Simulation summary

Formula  Symmetry  System  Method  Remark  Result
CHCHCHC* → CHCHC* + CH* on Ru(0001)  -  -  harmonic transition-state theory on rev-vdW-DF2  this method missed its lab check on barriers  log10 of the forward rate constant in s⁻¹ (200 °C) 4.5; log10 of the forward rate constant in s⁻¹ (300 °C) 6.0; log10 of the forward rate constant in s⁻¹ (400 °C) 7.0; log10 of the backward rate constant in s⁻¹ (300 °C, per site at unit coverages) 5.2
amorphous SiO2 with 4.1 OH per nm²  -  reaction [CHO2]* + HfCl4 → Cl* + [CHO2]HfCl3 at a full inhibitor layer of HCOOH (bound by HCOOH + OH* → CHO2* + H2O; 4.1 per nm²), less one molecule per cell,, 1.45 nm² cell  r²SCAN+rVV10  not checked against measurements; one patch of a glass that a learned potential made; the slab has a lower form  reaction energy (from the separated reactants to the adsorbed products) -1.01 eV; reaction energy (from the separated reactants to the separated products) 0.17 eV
clean TiN(100) with adsorbed HfI4  -  coverage 0.86 × 10¹⁴ cm⁻², molecular state  r²SCAN+rVV10  -  net Bader charge on the adsorbate -0.48 e; work function change on adsorption 1.11 eV
the reaction SiHF3* → SiHF2* + F* on Rh(211)  -  -  harmonic transition-state theory on RPBE//rev-vdW-DF2  it probably has a faster way to split; DFT didn't follow the whole path; the reactant is unbound in this method, so this means little  log10 of the forward rate constant in s⁻¹ (200 °C) 3.0; log10 of the forward rate constant in s⁻¹ (300 °C) 4.6; log10 of the forward rate constant in s⁻¹ (400 °C) 5.7
vanadium on Hf's site beside a vacancy of S in free-standing monolayer 1T-HfS2  -  -  rev-vdW-DF2  not checked against measurements  formation energy when neutral (from bcc V, hcp Hf and α-S) 4.87 eV
Si0.5Ge0.5(100)-(2×1), initially with one H on each dimer atom, in which 6.5 H per nm² have been swapped for Br  -  cell area 1.23 nm²  r²SCAN+rVV10  one random arrangement of the alloy; this method missed its lab check on level shifts  shift of the vacuum level from the unmodified surface (against the potential deep in the slab) 1.07 eV
cerium-doped tetragonal-phase Hf0.5Zr0.5O2 (P42/nmc), doping level 6.25% of cation sites  -  εxx = εyy = 0% referred to the polar phase's (001) plane, this phase's own lowest-energy orientation, one SQS realization, Hf15Zr15Ce2O64  HSE06 on r²SCAN+rVV10 geometries  not checked against measurements  calculated band gap (counting any defect levels) 4.2 eV
YZnGe  P63/mmc  r2SCAN structure  r²SCAN + spin-orbit coupling + Boltzmann transport with a constant mean free path  not checked against measurements  transverse orbital magnetoresistance Δρ/ρ (averaged over three axes, with field times mean free path at 100 T nm) 3.1 %; transverse orbital magnetoresistance Δρ/ρ (averaged over three axes, with field times mean free path at 1000 T nm) 77 %; longitudinal orbital magnetoresistance Δρ/ρ (averaged over three axes, with field times mean free path at 100 T nm) 0.20 %; longitudinal orbital magnetoresistance Δρ/ρ (averaged over three axes, with field times mean free path at 1000 T nm) 2.1 %
fourth intermediate in the aqueous oxidation of the Si-H bond of Si(NH2)3-H (a cluster model of hydrogen-rich nitride or polysilazane) by H2O2  -  3 further explicit waters, etchant at 1 mol/L, multistep oxidation; at this point: adduct  B3LYP-D4/C-PCM  -  Si-H distance (bond to the leaving group) 1.517 Å
Al (aluminum)  #225  Ti_Al  r²SCAN + defect scattering theory  -  residual resistivity in the dilute limit 6.17 μΩ cm per at.%
Si in place of one Ti atom 1.1 Å below the Si/Ti-terminated Ti5Si3(0001) surface  -  -  rev-vdW-DF2  this method missed its lab check on pure metals  substitution energy (Si taken from solid Si, Ti returned to solid Ti) 1.68 eV; segregation energy (from the like site 3.8 Å deep, negative if this site is favored) 0.08 eV
HfO2 (polar orthorhombic Pca2₁) doped with La on 12.5% of the cation sublattice and charge-balanced by vacancies on 3.12% of O sites  -  (001) thin film under 0% biaxial strain, one quasirandom Hf28La4O62 supercell  r²SCAN+rVV10  -  volume per cation site 34.50 Å³; mean polar displacement of the anions from their fluorite sites 0.221 Å; mean in-plane stress (positive if tensile) -0.2 GPa
Ga2O3 in the amorphous state  -  H atom (of a hydroxyl; nearest O at 0.974 and 2.04 Å; its O has Ga at 1.89 Å (which has 4 O), Ga at 1.95 Å (5 O)) at interstitial H (charge -1; as a hydroxyl; nearest metals Ga at 2.5 Å, Ga at 2.5 Å, Ga at 2.6 Å, Ga at 2.7 Å and Ga at 2.7 Å)  r2SCAN  such values missed their lab check, which had only other elements; a learned potential made the glass; metals trap two of the electrons, and in HSE06 such forms are almost never as stable as charge +1; includes a lasting rearrangement of the glass  quadrupole coupling C_Q of ²H 0.266 MHz; field-gradient asymmetry η 0.10
clean SrO-terminated (001) surface of tetragonal SrTiO3  -  etch step *OH + *OH → *O + H2O(g) (H2O forming from OH and a neighbouring OH; once the site has reacted with 2 HF), cell area 1.21 nm²  transition-state theory on r²SCAN+rVV10  not checked against measurements; the initial surface may have a lower form; the products lie above the transition state  log10 of the rate constant of crossing the barrier in s⁻¹ (25 °C) -1.1; log10 of the rate constant of crossing the barrier in s⁻¹ (250 °C) 5.6; log10 of the rate constant of crossing the barrier in s⁻¹ (600 °C) 9.1
interstitial O2 molecule in a-InGaO with In:Ga = 2:1  -  at a void-edge site hosting molecular O2 (S = 1) at q = 0, neither O coordinated to a metal  DD-PBE0  a learned potential made the glass; not checked against measurements, and a related check on crystals missed; one site in one model  effective correlation energy U 0.75 eV
gas-phase reaction In(NEt2) → InH + EtN=CHMe  -  -  transition-state theory on ωB97M-V//PBE0-D3(BJ)  not checked against measurements; the saddle lies below the separated products  log10 of the high-pressure rate constant in s⁻¹ (200 °C) 0.5; log10 of the high-pressure rate constant in s⁻¹ (300 °C) 2.9; log10 of the high-pressure rate constant in s⁻¹ (400 °C) 4.5